{"formula": "cubic Ag3 F1 O4 S1", "sg": "P-43m", "xc": "r²SCAN", "lowest q = 0 optical phonon frequency ν_opt (minus sign if imaginary) [cm-1]": 28.57}
{"formula": "monoclinic Bi1 Ga1 O3", "sg": "Cm", "xc": "SevenNet-0+D3(BJ) (machine-learned potential)", "lowest q = 0 optical phonon frequency ν_opt (minus sign if imaginary) [cm-1]": 58.18}